Computed values

1. Ga2ZnCu2Se2S3 in Cm: hybrid DFT (HSE06) (remark: doubtful: it includes the strain energy of another functional's geometry) ΔH_mix relative to Cu2ZnGa2S5 (Cm) and Cu2ZnGa2Se5 (Cm) 7.685 meV per atom